Relaxed structures from a DFT study of Zn on Si's site next to interstitial Cr in Si (Fd-3m)

They can include metastable forms and reference structures, such as a clean host or a free molecule. Learned potentials proposed many of the starting structures, and made any amorphous part.

A periodic cell (CrSi215Zn, net moment 4 μB), relaxed in HSE06:
217
Lattice="16.3327 0 0 0 0 16.3327 0 -16.3327 0" pbc="T T T"
Si 6.152 -15.614 0.649
Si 8.886 -2.015 0.641
Si 0.686 -15.654 0.683
Si 11.575 -15.646 0.674
Si 3.409 -12.935 0.683
Si 8.853 -12.924 0.674
Si 14.296 -12.93 0.679
Si 0.681 -10.21 0.68
Si 6.127 -10.212 0.675
Si 11.573 -10.207 0.678
Si 3.409 -7.495 0.672
Si 8.852 -7.492 0.675
Si 14.288 -7.484 0.68
Si 0.669 -4.756 0.669
Si 6.127 -4.77 0.691
Si 11.564 -4.759 0.683
Si 3.425 -2.051 0.714
Si 14.292 -2.039 0.68
Si 7.587 -0.588 1.941
Si 4.772 -14.298 2.041
Si 10.238 -14.261 2.038
Si 15.654 -14.292 2.041
Si 2.04 -11.573 2.038
Si 7.488 -11.571 2.039
Si 12.939 -11.563 2.038
Si 4.762 -8.858 2.039
Si 15.635 -8.863 2.037
Si 10.212 -8.849 2.04
Si 1.964 -6.195 2.007
Si 7.493 -6.136 2.035
Si 12.927 -6.123 2.04
Si 10.196 -3.394 2.037
Si 15.652 -3.401 2.044
Si 2.057 -0.67 2.048
Si 12.928 -0.68 2.039
Si 4.746 -3.467 2.066
Si 3.335 -4.871 3.341
Zn 6.239 -1.836 3.295
Si 14.293 -15.656 3.4
Si 3.392 -15.63 3.422
Si 8.879 -15.615 3.375
Si 0.667 -12.918 3.403
Si 6.127 -12.931 3.4
Si 11.589 -12.915 3.4
Si 3.401 -10.216 3.401
Si 8.852 -10.212 3.4
Si 14.282 -10.208 3.404
Si 0.646 -7.521 3.415
Si 6.137 -7.504 3.39
Si 11.57 -7.487 3.402
Si 8.839 -4.772 3.401
Si 14.288 -4.762 3.402
Si 0.692 -2.035 3.394
Si 11.563 -2.041 3.398
Cr 4.858 -3.329 4.669
Si 10.189 -0.682 4.748
Si 2.028 -14.268 4.76
Si 7.486 -14.298 4.755
Si 12.927 -14.298 4.762
Si 4.764 -11.573 4.763
Si 10.211 -11.572 4.763
Si 15.639 -11.566 4.764
Si 2.035 -8.864 4.764
Si 7.489 -8.858 4.766
Si 12.928 -8.845 4.764
Si 4.765 -6.173 4.763
Si 10.209 -6.124 4.757
Si 15.646 -6.123 4.765
Si 7.464 -3.467 4.778
Si 2.044 -3.4 4.768
Si 12.925 -3.4 4.761
Si 15.654 -0.685 4.764
Si 4.74 -0.635 4.784
Si 11.558 -15.663 6.117
Si 0.668 -15.635 6.118
Si 6.104 -15.632 6.134
Si 3.399 -12.925 6.129
Si 8.844 -12.935 6.119
Si 14.282 -12.932 6.124
Si 0.672 -10.214 6.13
Si 6.126 -10.216 6.126
Si 11.569 -10.209 6.124
Si 3.394 -7.509 6.133
Si 8.856 -7.495 6.118
Si 14.286 -7.483 6.128
Si 0.687 -4.772 6.128
Si 11.563 -4.761 6.122
Si 8.815 -2.052 6.103
Si 14.289 -2.043 6.123
Si 6.188 -4.87 6.19
Si 3.339 -1.952 6.187
Si 4.768 -14.269 7.498
Si 10.207 -14.294 7.48
Si 15.642 -14.286 7.489
Si 2.037 -11.569 7.491
Si 7.489 -11.573 7.487
Si 12.927 -11.569 7.485
Si 4.763 -8.863 7.492
Si 10.212 -8.851 7.488
Si 15.647 -8.846 7.487
Si 2.04 -6.137 7.487
Si 12.924 -6.121 7.486
Si 4.76 -3.401 7.481
Si 10.197 -3.393 7.472
Si 15.651 -3.403 7.483
Si 7.479 -0.67 7.469
Si 12.926 -0.681 7.483
Si 1.98 -0.639 7.547
Si 7.52 -6.194 7.563
Si 8.844 -15.655 8.84
Si 14.286 -15.654 8.846
Si 0.678 -12.932 8.85
Si 11.567 -12.932 8.843
Si 8.848 -10.21 8.846
Si 14.289 -10.21 8.847
Si 11.569 -7.486 8.848
Si 3.399 -4.772 8.839
Si 14.29 -4.765 8.846
Si 6.133 -2.036 8.834
Si 11.564 -2.043 8.843
Si 3.409 -15.635 8.86
Si 6.124 -12.918 8.86
Si 3.398 -10.214 8.856
Si 0.676 -7.49 8.852
Si 6.113 -7.52 8.881
Si 8.859 -4.756 8.858
Si 0.656 -2.048 8.871
Si 2.039 -14.286 10.218
Si 7.486 -14.293 10.206
Si 12.929 -14.289 10.205
Si 4.763 -11.566 10.221
Si 10.21 -11.57 10.205
Si 15.651 -11.569 10.209
Si 7.491 -8.862 10.225
Si 2.041 -8.846 10.213
Si 12.93 -8.847 10.208
Si 4.763 -6.123 10.214
Si 10.214 -6.126 10.213
Si 15.651 -6.124 10.209
Si 2.045 -3.404 10.209
Si 7.483 -3.401 10.208
Si 12.929 -3.401 10.205
Si 4.763 -0.685 10.205
Si 10.207 -0.679 10.204
Si 15.641 -0.677 10.219
Si 0.681 -15.654 11.574
Si 6.127 -15.656 11.567
Si 11.57 -15.651 11.564
Si 3.403 -12.932 11.578
Si 8.848 -12.93 11.564
Si 14.291 -12.931 11.569
Si 0.68 -10.209 11.571
Si 6.123 -10.207 11.578
Si 11.569 -10.208 11.568
Si 3.399 -7.482 11.574
Si 8.847 -7.484 11.572
Si 14.291 -7.486 11.569
Si 0.682 -4.765 11.57
Si 6.125 -4.761 11.572
Si 11.571 -4.763 11.571
Si 3.405 -2.043 11.571
Si 8.847 -2.039 11.568
Si 14.291 -2.043 11.569
Si 4.765 -14.298 12.933
Si 10.211 -14.289 12.924
Si 15.655 -14.289 12.931
Si 2.042 -11.569 12.933
Si 7.489 -11.563 12.921
Si 12.931 -11.568 12.929
Si 4.764 -8.844 12.932
Si 10.21 -8.845 12.929
Si 15.652 -8.847 12.93
Si 2.042 -6.121 12.936
Si 7.487 -6.122 12.933
Si 12.931 -6.124 12.929
Si 4.767 -3.4 12.935
Si 10.208 -3.401 12.93
Si 15.655 -3.401 12.931
Si 2.045 -0.681 12.934
Si 7.488 -0.68 12.932
Si 12.941 -0.677 12.919
Si 3.41 -15.663 14.302
Si 14.296 -15.651 14.289
Si 8.853 -15.646 14.285
Si 0.684 -12.932 14.293
Si 6.128 -12.915 14.271
Si 11.571 -12.929 14.289
Si 3.404 -10.208 14.291
Si 8.849 -10.207 14.286
Si 14.292 -10.208 14.291
Si 0.68 -7.485 14.291
Si 6.125 -7.486 14.291
Si 11.57 -7.484 14.29
Si 3.406 -4.76 14.297
Si 8.844 -4.759 14.297
Si 14.29 -4.763 14.289
Si 0.685 -2.043 14.296
Si 6.129 -2.041 14.298
Si 11.59 -2.039 14.27
Si 7.489 -14.261 15.622
Si 12.936 -14.289 15.649
Si 4.764 -11.572 15.648
Si 10.212 -11.564 15.648
Si 2.04 -8.85 15.648
Si 7.487 -8.849 15.648
Si 12.931 -8.845 15.65
Si 15.647 -6.126 15.646
Si 10.242 -0.677 15.619
Si 2.047 -14.294 15.653
Si 15.655 -11.57 15.65
Si 4.771 -6.122 15.652
Si 10.209 -6.123 15.651
Si 2.055 -3.393 15.664
Si 7.491 -3.394 15.665
Si 12.93 -3.402 15.651
Si 4.779 -0.682 15.671
Si 15.656 -0.679 15.653
